Computed values

With PBEsol, we obtain for In3PAsSb [Imm2] a lattice constant a of 4.363 Å, a lattice constant b of 4.364 Å, a lattice constant c of 18.45 Å, a density of 5.409 g/cm³, a mean distance to the nearest neighbour of 2.640 Å and a shortest distance between two atoms of 2.589 Å.